Formula & Space group & Case & Theory & Remark & Result \\
\hline
Mo(NtBu)2(NMe2)2 adsorbed on Ru(0001), with a quarter layer of O in hcp hollows (2×2) & - & coverage 0.57 per nm², intact & r²SCAN+rVV10 & - & d_min(Mo_ads-Ru_surf) 2.64 Å; d_min(C_ads-Ru_surf) 2.49 Å; d_min(N_ads-Ru_surf) 2.23 Å; d_min(Mo_ads-O_surf) 2.04 Å; largest Δd(Mo-N) on adsorption 0.301 Å; largest Δd(C-N) on adsorption 0.080 Å \\
B2 RuAl & Pm-3m & - & r2SCAN & not checked against measurements & Ru s contribution to the projected density of states at the Fermi level 1 %; PDOS_Ru-p(EF)/ΣPDOS(EF) 2 %; Ru d contribution to the projected density of states at the Fermi level 86 %; Al s contribution to the projected density of states at the Fermi level 1 %; PDOS_Al-p(EF)/ΣPDOS(EF) 10 %; Al d contribution to the projected density of states at the Fermi level 1 % \\
Si(100)-(2×1), with one OH and one H on each dimer, and every OH on the same side of the row & - & Cl atom (in BCl2; bonded to B; one of 2 alike) of reacted BCl3 (split into BCl2HO (with OH from the slab, with no bond to the surface) and Cl (on Si)), coverage 0.85 per nm² & HSE06 ΔSCF on r²SCAN+rVV10 geometries & its lab check passed, but had no case like this; other products may be lower & EB(Cl 2p3/2) (adsorbate-free surface E_vac = 0, calibrated to one experimental line) 204.58 eV \\
HfZrO4 & P-1 & W on Zr's site, an ordered alloy & r2SCAN & - & Bader charge of the W atom in charge state +2 3.15 e; Bader charge of the W atom in charge state +1 2.82 e; Bader charge of the W atom in charge state 0 2.46 e; Bader charge of the W atom in charge state -1 2.16 e \\
dissociation of adsorbed WOCl2 into adsorbed WOCl and Cl on W(110) & - & - & harmonic transition-state theory on rev-vdW-DF2 & this method missed its lab check on barriers & base-10 logarithm of the forward reaction rate constant in s⁻¹ at 200 °C 10.2; base-10 logarithm of the forward reaction rate constant in s⁻¹ at 300 °C 10.6; base-10 logarithm of the forward reaction rate constant in s⁻¹ at 400 °C 10.9; log10 of the reverse rate constant in s⁻¹ at 300 °C, per site at unit coverages 3.3 \\
Mo(C6H6) adsorbed on Mo(110) precovered with 10.7 O per nm² & - & 1.12 nm² cell & rev-vdW-DF2 & the layer has a lower arrangement that the search missed & net adsorbate charge (Bader partitioning of the electron density) 0.70 e; ΔΦ_ads -1.35 eV; maximum harmonic vibrational wavenumber of the adsorbate 3125 cm^-1 \\
the reaction Mo(NH3)Cl5* → Mo(HCl)(NH2)Cl4* on Mo/N-terminated β-Mo2N(001) & - & - & optB88-vdW//rev-vdW-DF2 & the same calculation in rev-vdW-DF2 missed its lab check; only an estimate, as no saddle converged; the top lies below the separated reactants or products & transition-state energy relative to the adsorbed reactant 1.25 eV \\
TaSi2 & P6222 & unsupported (0001) film with a thickness of 0.44 nm, made, 2 atomic layers thick, [11-20] transport direction, T = 300 K & PBEsol on rescaled r²SCAN geometries & not checked against measurements & G_ball/W 4.01 G₀/nm; ballistic conductance per unit cross-sectional area 0.712 ×10¹⁵ S/m²; ballistic conductance per unit area relative to bulk 1.90; conductivity relative to bulk at the same constant relaxation time 2.27 \\